{"compound": "beta-Ga2O3", "space_group": "C2/m", "system": "Y on Ga's site, octahedral Ga site, neutral, 1e20 defects/cm³", "method": "HSE06 (partly with r²SCAN force constants) + T-matrix and Boltzmann transport", "remark": "the same calculation in r2SCAN missed its lab check", "average mass-only phonon-defect scattering rate at 1.5 THz [ns⁻¹]": 0.035, "average mass-only phonon-defect scattering rate at 2 THz [ns⁻¹]": 0.14, "average mass-only phonon-defect scattering rate at 3 THz [ns⁻¹]": 1.0, "average mass-only phonon-defect scattering rate at 4 THz [ns⁻¹]": 6.9, "average mass-only phonon-defect scattering rate at 6 THz [ns⁻¹]": 4.8}
{"compound": "dissociation of adsorbed TiF into adsorbed Ti and F on the Al-terminated γ-TiAl(110) surface", "method": "r²SCAN+rVV10//rev-vdW-DF2", "remark": "the same calculation in rev-vdW-DF2 missed its lab check; the energy of spin polarization is rev-vdW-DF2's; the slab's lower magnetic state isn't used", "activation energy from the adsorbed reactant [eV]": 1.20}